Relaxed structures from a DFT study of SiMe3(NMe2) adsorbed on hydroxylated tetragonal SrTiO3(001), SrO-ended, with 3.3 OH that bridge two Sr and 3.3 lattice OH per nm²

They can include metastable forms and reference structures, such as a clean host or a free molecule. Learned potentials proposed many of the starting structures, and made any amorphous part.

A slab (C5H31NO64SiSr24Ti16), relaxed in r2SCAN+rVV10 with the first 52 atoms held:
142
Lattice="11.0046 0 0 0 11.0046 0 0 0 34" pbc="T T F"
H 7.202 3.811 5.001
H 1.052 4.454 5.002
H 1.699 9.312 5
H 6.559 9.95 5.001
O 7.132 3.881 5.954
O 1.125 4.382 5.954
O 1.627 9.383 5.953
O 6.628 9.88 5.954
H 8.071 2.937 6.75
H 2.567 8.441 6.75
H 5.689 10.823 6.749
H 0.185 5.322 6.752
O 5.189 0.32 7.47
O 8.568 2.433 7.471
O 10.689 5.822 7.472
O 3.065 7.939 7.47
Sr 2.659 0.046 7.571
O 10.838 0.168 7.592
O 2.918 2.586 7.591
Sr 0.096 2.71 7.569
Sr 5.461 2.849 7.569
Sr 2.797 5.41 7.571
Sr 8.16 5.549 7.572
O 5.336 5.67 7.591
O 8.421 8.091 7.593
Sr 5.598 8.211 7.57
Sr 10.963 8.352 7.569
Sr 8.299 10.91 7.571
O 6.912 4.096 9.231
O 1.341 4.164 9.23
O 1.41 9.598 9.231
O 6.843 9.667 9.232
Ti 10.989 0.018 9.427
O 6.875 1.38 9.446
Ti 2.769 2.735 9.428
O 9.629 4.127 9.438
Ti 5.487 5.519 9.428
O 1.373 6.882 9.445
Ti 8.273 8.237 9.431
O 4.128 9.629 9.438
Ti 5.491 0.014 9.511
O 1.373 1.379 9.488
Ti 8.268 2.739 9.513
O 4.128 4.127 9.488
Ti 10.993 5.516 9.513
O 6.875 6.882 9.488
Ti 2.765 8.243 9.513
O 9.63 9.63 9.49
O 4.135 1.363 9.721
O 9.615 1.387 9.721
O 4.112 6.889 9.72
O 9.636 6.866 9.723
Sr 2.709 0.051 11.443
Sr 0.058 2.712 11.428
Sr 5.466 2.807 11.432
O 2.606 2.899 11.438
O 8.127 2.938 11.42
O 0.123 5.337 11.43
Sr 2.786 5.441 11.443
O 5.646 5.353 11.435
Sr 8.203 5.55 11.437
Sr 5.556 8.213 11.42
Sr 10.953 8.305 11.439
O 8.112 8.393 11.433
O 2.639 8.451 11.44
O 0.158 10.848 11.432
O 5.604 10.828 11.434
Sr 8.287 10.948 11.434
O 4.185 1.395 13.175
O 9.649 1.416 13.153
O 9.653 6.896 13.2
O 4.157 6.955 13.163
O 6.931 1.361 13.3
Ti 8.245 2.727 13.327
Ti 10.967 5.492 13.348
O 1.394 6.855 13.313
Ti 2.7 8.213 13.348
Ti 10.991 0.01 13.433
O 1.404 1.359 13.37
O 4.095 4.159 13.374
O 9.609 4.159 13.432
Ti 5.465 5.519 13.437
O 6.905 6.841 13.377
Ti 8.228 8.246 13.442
O 9.605 9.651 13.381
Ti 5.492 11.001 13.356
Ti 2.776 2.705 13.455
O 6.824 9.615 13.549
O 1.322 4.142 13.647
O 6.89 4.078 13.63
O 1.386 9.576 13.632
O 4.107 9.701 13.608
O 10.865 0.165 15.267
O 2.947 2.571 15.295
Sr 0.07 2.679 15.276
Sr 5.487 2.878 15.312
Sr 2.749 5.333 15.336
Sr 8.15 5.567 15.274
O 5.31 5.659 15.278
Sr 5.406 8.193 15.271
O 8.326 8.17 15.318
Sr 10.914 8.353 15.312
Sr 8.283 10.935 15.257
O 5.71 0.396 15.388
O 8.545 2.441 15.378
O 10.716 5.84 15.396
O 2.877 7.821 15.368
Sr 2.643 10.979 15.401
H 8.08 2.955 16.109
H 0.162 5.304 16.121
H 2.471 8.393 16.075
H 5.275 10.866 16.119
O 7.17 3.92 16.93
O 1.049 4.304 16.935
O 4.441 9.837 16.909
O 1.454 9.368 16.968
H 7.19 7.719 17.288
H 7.356 1.31 17.742
H 9.729 7.281 17.704
H 9.69 1.246 17.75
H 1.912 9.17 17.788
H 4.228 9.904 17.84
H 7.247 3.885 17.885
H 0.961 4.397 17.884
H 10.601 10.755 17.968
N 8.488 10.559 18.075
H 6.399 10.892 18.177
C 9.729 0.307 18.315
C 6.936 8.023 18.309
H 5.994 8.572 18.294
H 10.815 8.561 18.269
C 7.334 0.414 18.375
C 9.932 7.97 18.53
H 6.806 7.12 18.911
Si 8.413 8.991 18.902
H 9.853 0.576 19.376
H 7.336 0.765 19.419
H 10.191 7.355 19.396
C 8.296 9.286 20.751
H 7.394 9.838 21.023
H 9.155 9.843 21.134
H 8.265 8.331 21.281

A slab (C5H31NO64SiSr24Ti16), relaxed in r2SCAN+rVV10 with the first 52 atoms held:
142
Lattice="11.0046 0 0 0 11.0046 0 0 0 34" pbc="T T F"
H 7.202 3.811 5.001
H 1.052 4.454 5.002
H 1.699 9.312 5
H 6.559 9.95 5.001
O 7.132 3.881 5.954
O 1.125 4.382 5.954
O 1.627 9.383 5.953
O 6.628 9.88 5.954
H 8.071 2.937 6.75
H 2.567 8.441 6.75
H 5.689 10.823 6.749
H 0.185 5.322 6.752
O 5.189 0.32 7.47
O 8.568 2.433 7.471
O 10.689 5.822 7.472
O 3.065 7.939 7.47
Sr 2.659 0.046 7.571
O 10.838 0.168 7.592
O 2.918 2.586 7.591
Sr 0.096 2.71 7.569
Sr 5.461 2.849 7.569
Sr 2.797 5.41 7.571
Sr 8.16 5.549 7.572
O 5.336 5.67 7.591
O 8.421 8.091 7.593
Sr 5.598 8.211 7.57
Sr 10.963 8.352 7.569
Sr 8.299 10.91 7.571
O 6.912 4.096 9.231
O 1.341 4.164 9.23
O 1.41 9.598 9.231
O 6.843 9.667 9.232
Ti 10.989 0.018 9.427
O 6.875 1.38 9.446
Ti 2.769 2.735 9.428
O 9.629 4.127 9.438
Ti 5.487 5.519 9.428
O 1.373 6.882 9.445
Ti 8.273 8.237 9.431
O 4.128 9.629 9.438
Ti 5.491 0.014 9.511
O 1.373 1.379 9.488
Ti 8.268 2.739 9.513
O 4.128 4.127 9.488
Ti 10.993 5.516 9.513
O 6.875 6.882 9.488
Ti 2.765 8.243 9.513
O 9.63 9.63 9.49
O 4.135 1.363 9.721
O 9.615 1.387 9.721
O 4.112 6.889 9.72
O 9.636 6.866 9.723
Sr 2.696 0.04 11.432
Sr 0.049 2.71 11.43
Sr 5.47 2.798 11.43
O 2.589 2.906 11.427
O 8.124 2.922 11.432
O 0.133 5.341 11.43
Sr 2.783 5.448 11.434
O 5.666 5.355 11.429
Sr 8.203 5.542 11.435
Sr 5.551 8.213 11.425
Sr 10.967 8.307 11.434
O 2.619 8.426 11.429
O 8.09 8.415 11.438
O 5.645 10.837 11.436
O 0.158 10.856 11.431
Sr 8.29 10.953 11.444
O 4.12 1.35 13.143
O 9.623 1.395 13.149
O 4.115 6.893 13.143
O 9.625 6.859 13.155
Ti 8.254 2.72 13.349
O 4.141 4.119 13.337
Ti 10.986 5.507 13.347
Ti 2.75 8.235 13.341
Ti 5.504 0.008 13.357
Ti 10.977 0.013 13.441
O 1.367 1.392 13.391
O 6.86 1.414 13.361
Ti 2.779 2.735 13.425
Ti 5.486 5.511 13.427
O 1.365 6.898 13.371
O 6.869 6.898 13.394
Ti 8.275 8.256 13.443
O 9.65 9.618 13.358
O 9.642 4.124 13.472
O 4.151 9.622 13.482
O 6.932 4.119 13.629
O 1.351 4.175 13.621
O 1.434 9.617 13.622
O 6.869 9.695 13.66
Sr 5.53 8.152 15.245
Sr 2.71 0.094 15.257
O 10.833 0.125 15.277
O 2.945 2.627 15.267
Sr 0.073 2.685 15.261
Sr 5.496 2.893 15.306
Sr 2.764 5.369 15.312
O 5.297 5.633 15.266
Sr 8.203 5.585 15.264
O 8.443 8.124 15.283
Sr 0.017 8.365 15.297
O 5.255 0.389 15.392
O 8.52 2.385 15.403
O 10.743 5.855 15.392
O 2.986 7.889 15.392
Sr 8.28 10.834 15.492
H 8.098 2.939 16.122
H 0.18 5.311 16.118
H 2.583 8.483 16.099
H 5.643 10.775 16.088
O 7.192 3.972 16.908
O 1.062 4.314 16.92
O 1.769 9.519 16.948
O 6.412 9.71 16.923
H 9.169 8.308 17.45
H 9.903 1.921 17.637
H 6.258 9.913 17.845
H 10.923 0.48 17.852
H 7.176 4.066 17.862
H 0.973 4.375 17.872
H 10.829 8.854 17.913
H 2.005 9.348 17.862
H 7.651 1.938 18.148
C 10.127 1.079 18.301
C 9.857 8.504 18.283
N 8.908 0.281 18.464
H 10.026 7.567 18.821
C 7.809 1.149 18.89
H 6.882 0.584 18.983
H 10.482 1.51 19.251
H 6.837 8.861 19.421
Si 9.151 9.808 19.403
H 8.006 1.641 19.857
C 7.551 9.218 20.165
H 0.35 10.395 20.421
H 7.783 8.369 20.815
H 7.067 9.974 20.786
C 10.364 10.134 20.798
H 10.472 9.242 21.42
H 10.031 10.948 21.448

A slab (C5H31NO64SiSr24Ti16), relaxed in r2SCAN+rVV10 with the first 52 atoms held:
142
Lattice="11.0046 0 0 0 11.0046 0 0 0 34" pbc="T T F"
H 7.202 3.811 5.001
H 1.052 4.454 5.002
H 1.699 9.312 5
H 6.559 9.95 5.001
O 7.132 3.881 5.954
O 1.125 4.382 5.954
O 1.627 9.383 5.953
O 6.628 9.88 5.954
H 8.071 2.937 6.75
H 2.567 8.441 6.75
H 5.689 10.823 6.749
H 0.185 5.322 6.752
O 5.189 0.32 7.47
O 8.568 2.433 7.471
O 10.689 5.822 7.472
O 3.065 7.939 7.47
Sr 2.659 0.046 7.571
O 10.838 0.168 7.592
O 2.918 2.586 7.591
Sr 0.096 2.71 7.569
Sr 5.461 2.849 7.569
Sr 2.797 5.41 7.571
Sr 8.16 5.549 7.572
O 5.336 5.67 7.591
O 8.421 8.091 7.593
Sr 5.598 8.211 7.57
Sr 10.963 8.352 7.569
Sr 8.299 10.91 7.571
O 6.912 4.096 9.231
O 1.341 4.164 9.23
O 1.41 9.598 9.231
O 6.843 9.667 9.232
Ti 10.989 0.018 9.427
O 6.875 1.38 9.446
Ti 2.769 2.735 9.428
O 9.629 4.127 9.438
Ti 5.487 5.519 9.428
O 1.373 6.882 9.445
Ti 8.273 8.237 9.431
O 4.128 9.629 9.438
Ti 5.491 0.014 9.511
O 1.373 1.379 9.488
Ti 8.268 2.739 9.513
O 4.128 4.127 9.488
Ti 10.993 5.516 9.513
O 6.875 6.882 9.488
Ti 2.765 8.243 9.513
O 9.63 9.63 9.49
O 4.135 1.363 9.721
O 9.615 1.387 9.721
O 4.112 6.889 9.72
O 9.636 6.866 9.723
Sr 2.708 0.048 11.443
Sr 0.061 2.707 11.43
Sr 5.465 2.804 11.429
O 2.603 2.896 11.435
O 8.128 2.94 11.419
O 0.119 5.338 11.431
Sr 2.787 5.436 11.441
O 5.648 5.351 11.431
Sr 8.204 5.554 11.438
Sr 5.555 8.215 11.416
Sr 10.954 8.305 11.442
O 8.117 8.393 11.438
O 2.636 8.452 11.437
O 5.608 10.829 11.429
O 0.152 10.851 11.44
Sr 8.289 10.95 11.438
O 4.155 6.949 13.148
O 4.183 1.39 13.16
O 9.646 1.417 13.169
O 9.649 6.899 13.222
O 6.928 1.367 13.297
Ti 8.243 2.732 13.321
Ti 10.976 5.488 13.345
O 1.386 6.858 13.307
Ti 5.49 -0.001 13.354
Ti 10.997 0.009 13.444
O 1.402 1.359 13.378
O 4.097 4.153 13.368
O 9.611 4.159 13.429
Ti 5.467 5.508 13.431
O 6.899 6.848 13.374
Ti 2.707 8.207 13.352
Ti 8.224 8.257 13.445
O 9.605 9.652 13.394
Ti 2.787 2.694 13.462
O 6.828 9.624 13.541
O 1.325 4.143 13.645
O 6.889 4.085 13.622
O 1.386 9.577 13.64
O 4.11 9.698 13.599
Sr 5.429 8.168 15.24
O 10.866 0.172 15.284
O 2.967 2.561 15.295
Sr 0.058 2.691 15.263
Sr 5.515 2.889 15.342
Sr 2.753 5.327 15.336
O 5.301 5.647 15.273
Sr 8.171 5.587 15.253
O 2.895 7.81 15.347
O 8.292 8.186 15.335
Sr 10.899 8.329 15.286
Sr 8.273 10.963 15.268
O 5.699 0.4 15.377
O 8.518 2.459 15.374
O 10.731 5.826 15.4
Sr 2.646 10.947 15.425
H 8.111 2.972 16.127
H 0.173 5.293 16.129
H 2.469 8.352 16.077
H 5.288 10.821 16.087
O 7.22 4 16.94
O 1.061 4.285 16.934
O 1.452 9.259 16.94
O 4.473 9.782 16.867
H 10.281 1.161 17.489
H 10.401 9.942 17.616
H 1.791 9.129 17.827
H 4.388 9.788 17.821
H 5.421 0.83 17.9
H 7.176 4.167 17.882
H 0.983 4.351 17.887
H 8.962 8.932 17.93
N 8.663 0.011 18.143
H 8.916 2.117 18.124
C 9.514 9.819 18.248
C 9.508 1.209 18.263
H 6.495 2.165 18.348
H 6.455 8.873 18.361
C 6.024 1.247 18.71
H 10.021 1.262 19.235
Si 7.303 0.016 19.275
H 9.888 9.651 19.272
C 6.63 9.28 19.358
H 5.355 1.513 19.533
H 7.311 8.614 19.892
H 5.676 9.269 19.891
C 7.901 0.508 20.983
H 8.193 1.559 21.026
H 8.755 10.914 21.308
H 7.103 0.361 21.716

A slab (C5H31NO64SiSr24Ti16), relaxed in r2SCAN+rVV10 with the first 52 atoms held:
142
Lattice="11.0046 0 0 0 11.0046 0 0 0 34" pbc="T T F"
H 7.202 3.811 5.001
H 1.052 4.454 5.002
H 1.699 9.312 5
H 6.559 9.95 5.001
O 7.132 3.881 5.954
O 1.125 4.382 5.954
O 1.627 9.383 5.953
O 6.628 9.88 5.954
H 8.071 2.937 6.75
H 2.567 8.441 6.75
H 5.689 10.823 6.749
H 0.185 5.322 6.752
O 5.189 0.32 7.47
O 8.568 2.433 7.471
O 10.689 5.822 7.472
O 3.065 7.939 7.47
Sr 2.659 0.046 7.571
O 10.838 0.168 7.592
O 2.918 2.586 7.591
Sr 0.096 2.71 7.569
Sr 5.461 2.849 7.569
Sr 2.797 5.41 7.571
Sr 8.16 5.549 7.572
O 5.336 5.67 7.591
O 8.421 8.091 7.593
Sr 5.598 8.211 7.57
Sr 10.963 8.352 7.569
Sr 8.299 10.91 7.571
O 6.912 4.096 9.231
O 1.341 4.164 9.23
O 1.41 9.598 9.231
O 6.843 9.667 9.232
Ti 10.989 0.018 9.427
O 6.875 1.38 9.446
Ti 2.769 2.735 9.428
O 9.629 4.127 9.438
Ti 5.487 5.519 9.428
O 1.373 6.882 9.445
Ti 8.273 8.237 9.431
O 4.128 9.629 9.438
Ti 5.491 0.014 9.511
O 1.373 1.379 9.488
Ti 8.268 2.739 9.513
O 4.128 4.127 9.488
Ti 10.993 5.516 9.513
O 6.875 6.882 9.488
Ti 2.765 8.243 9.513
O 9.63 9.63 9.49
O 4.135 1.363 9.721
O 9.615 1.387 9.721
O 4.112 6.889 9.72
O 9.636 6.866 9.723
Sr 2.7 0.038 11.433
Sr 0.05 2.716 11.431
Sr 5.465 2.803 11.431
O 2.596 2.913 11.432
O 8.099 2.905 11.433
O 5.658 5.348 11.437
O 0.153 5.351 11.431
Sr 2.789 5.453 11.435
Sr 8.2 5.539 11.435
Sr 5.553 8.217 11.431
Sr 10.969 8.308 11.429
O 2.601 8.405 11.431
O 8.096 8.411 11.429
O 0.159 10.851 11.429
O 5.652 10.858 11.431
Sr 8.287 10.954 11.433
O 4.138 1.369 13.145
O 9.617 1.389 13.141
O 9.644 6.87 13.137
O 4.118 6.89 13.152
Ti 10.984 5.513 13.348
Ti 2.758 8.24 13.346
Ti 5.486 0.01 13.35
Ti 10.983 0.02 13.432
O 1.374 1.38 13.367
O 6.876 1.381 13.434
Ti 2.762 2.736 13.433
Ti 8.263 2.739 13.353
O 4.128 4.13 13.383
O 9.631 4.13 13.417
Ti 5.489 5.518 13.442
O 1.376 6.88 13.424
O 6.882 6.879 13.377
Ti 8.272 8.238 13.431
O 4.129 9.628 13.417
O 9.634 9.631 13.365
O 6.913 4.095 13.641
O 1.343 4.165 13.633
O 1.412 9.598 13.627
O 6.849 9.668 13.62
Sr 2.648 0.041 15.294
O 10.845 0.167 15.271
O 2.904 2.581 15.273
Sr 0.102 2.713 15.297
Sr 5.439 2.823 15.286
Sr 2.798 5.412 15.292
Sr 8.147 5.541 15.325
O 5.349 5.676 15.285
O 8.434 8.1 15.264
Sr 5.588 8.226 15.272
Sr 10.966 8.348 15.288
Sr 8.296 10.911 15.301
O 5.173 0.297 15.39
O 8.585 2.45 15.39
O 10.681 5.818 15.393
O 3.057 7.945 15.391
H 8.045 2.924 16.1
H 0.18 5.328 16.116
H 2.562 8.436 16.12
H 5.688 10.811 16.114
O 7.073 3.809 16.93
O 1.132 4.394 16.918
O 1.63 9.377 16.93
O 6.663 9.913 16.878
H 8.025 7.532 17.468
H 6.461 9.658 17.787
H 7.222 3.631 17.86
H 1.067 4.455 17.872
H 5.257 6.869 17.895
H 4.135 8.255 17.896
H 1.668 9.317 17.886
H 7.342 5.962 18.017
C 7.944 6.83 18.309
H 8.948 6.462 18.545
C 4.746 7.598 18.532
H 4.04 7.034 19.164
N 5.691 8.379 19.306
H 8.376 9.87 19.54
H 4.409 10.027 19.52
Si 7.219 7.697 19.792
C 5.014 9.355 20.141
C 8.332 9.102 20.317
H 9.347 8.729 20.474
H 5.737 9.966 20.681
H 6.386 5.645 20.922
H 4.34 8.889 20.876
C 7.034 6.479 21.205
H 8.016 9.575 21.249
H 7.999 6.059 21.499
H 6.598 6.952 22.088
